DFT results

With Boltzmann equation in PET-OMAD (on a structure that the potential relaxed and DFT didn't), we obtain for trigonal CuS2Y (P3m1) (temperature: 300) a free path beyond which half of the heat is carried at 300 K by the Boltzmann equation in a learned potential of 48.9 nm. Calculations on NaCuTe (P4/nmm) with HSE yield a calculated band gap of 1.70 eV. Calculations on tetragonal H2SbSr2 (I4/mmm) with GGA-PBEsol yield a magnetic moment of 0.00 μB/atom.